{"compound": "Ba2CaCrN4", "space_group": "Pmmn", "method": "DFT (r2SCAN)", "E_form [eV atom⁻¹]": -1.0}
{"compound": "NpO5Se", "space_group": "P2_1/m", "method": "r2SCAN+rVV10", "E_form [eV atom⁻¹]": -2.1}
{"compound": "C13H12O2", "space_group": "P-1", "method": "r2SCAN+rVV10", "E_form [eV atom⁻¹]": -0.1}
{"compound": "Sr2Ag", "space_group": "C2/m", "method": "DFT (r2SCAN)", "E_form [eV atom⁻¹]": -0.2}
{"compound": "F12HI2K", "space_group": "I4/mcm", "method": "DFT (r2SCAN)", "E_form [eV atom⁻¹]": -1.9}
{"compound": "Au2CaLaZn2", "space_group": "P-3m1", "method": "DFT (r2SCAN)", "E_form [eV atom⁻¹]": -0.7}
{"compound": "BaO4RbU", "space_group": "I4mm", "method": "r2SCAN+U", "E_form [eV atom⁻¹]": -3.1}
{"compound": "CaCl6KNd", "space_group": "P-31c", "method": "r2SCAN+rVV10", "E_form [eV atom⁻¹]": -2.6}
{"compound": "TaSe3 (tantalum triselenide)", "space_group": "P2_1/m", "method": "r2SCAN+rVV10", "E_form [eV atom⁻¹]": -0.7}
{"compound": "K5Pa3Se8", "space_group": "R-3m", "method": "r2SCAN+rVV10", "E_form [eV atom⁻¹]": -1.6}
{"compound": "N4NpUZr2", "space_group": "P2/m", "method": "DFT (r2SCAN)", "E_form [eV atom⁻¹]": -1.8}
{"compound": "C13H14N4O3S", "space_group": "P-1", "method": "r2SCAN+rVV10", "E_form [eV atom⁻¹]": -0.2}
{"compound": "FeMoNb6", "space_group": "I4/mmm", "method": "DFT (r2SCAN)", "E_form [eV atom⁻¹]": 0.0}
{"compound": "Pd2PtTi", "space_group": "Cmcm", "method": "DFT (r2SCAN)", "E_form [eV atom⁻¹]": -0.8}
{"compound": "Co8YZr3", "space_group": "R3m", "method": "DFT (r2SCAN)", "E_form [eV atom⁻¹]": -0.2}
{"compound": "NiNpO8Sn2", "space_group": "Cmmm", "method": "r2SCAN+U", "E_form [eV atom⁻¹]": -2.2}